r2SCAN+rVV10 on rescaled rev-vdW-DF2 geometries predicts that substitutional Cu at a lattice site 0.7 Å below the stepped Rh(211) surface (remark: the same calculation in rev-vdW-DF2 missed its lab check on pure metals; the slab may have a lower magnetic state) has a substitutional energy of Cu at the Rh site (μ_Cu and μ_Rh from the pure solids) of -0.07 eV and a segregation energy E_seg with respect to the same type of site at a depth of 4.5 Å (negative if this site is favoured) of -0.47 eV.
BEEF-vdW on rescaled rev-vdW-DF2 geometries predicts that Ta in place of one Mo atom 5.0 Å below the Si-terminated tetragonal MoSi2(112) surface (remark: the same calculation in rev-vdW-DF2 missed its lab check on pure metals) has a substitutional energy of Ta at the Mo site (μ_Ta and μ_Mo from the pure solids) of 0.56 eV.
rev-vdW-DF2 predicts that In-doped Mo(110) (one substitutional dopant, site 2.1 Å below the surface) (remark: this method missed its lab check on pure metals) has a ΔE for host + InH3(g) → host with In in place of one Mo + 3/2 H2(g) + Mo(s) of -0.89 eV and a segregation energy E_seg with respect to the same type of site at a depth of 4.4 Å (negative if this site is favoured) of 0.20 eV.
BEEF-vdW on rescaled rev-vdW-DF2 geometries predicts that Ru in place of one Ti atom in the top plane of the Si/Ti-terminated C54-TiSi2(131) surface (axes a < b < c) (remark: the same calculation in rev-vdW-DF2 missed its lab check on pure metals) has a substitutional energy of Ru at the Ti site (μ_Ru and μ_Ti from the pure solids) of -0.52 eV and a segregation energy E_seg with respect to the same type of site at a depth of 4.6 Å (negative if this site is favoured) of -0.75 eV.
RPBE on rescaled rev-vdW-DF2 geometries gives a single Si-on-Ni antisite defect 3.3 Å under the NiSi(010) surface with Ni/Si termination (axes b < a < c) (remark: the same calculation in rev-vdW-DF2 missed its lab check on pure metals) a substitution energy ΔE_sub (Si source: solid Si, Ni sink: bulk ferromagnetic Ni) of 2.41 eV and a segregation energy E_seg with respect to the same type of site at a depth of 5.0 Å (negative if this site is favoured) of -0.06 eV.
r2SCAN+rVV10 on rescaled rev-vdW-DF2 geometries predicts that sulfur incorporated substitutionally at one site in the highest atomic plane of the stepped iridium (211) surface (S relaxes off the site) (remark: the same calculation in rev-vdW-DF2 missed its lab check on pure metals) has a substitutional formation energy E_f (μ_S from gaseous H2S minus H2, μ_Ir from bulk solid Ir) of -1.82 eV and a segregation energy E_seg with respect to the same type of site at a depth of 4.6 Å (negative if this site is favoured) of -4.53 eV.
r2SCAN+rVV10 on rescaled rev-vdW-DF2 geometries gives N in place of one Ru atom 4.2 Å below the Ru(0001) surface (N relaxes off the site) (remark: the same calculation in rev-vdW-DF2 missed its lab check on pure metals) a ΔE for host + NH3(g) → host with N in place of one Ru + 3/2 H2(g) + Ru(s) of 4.31 eV.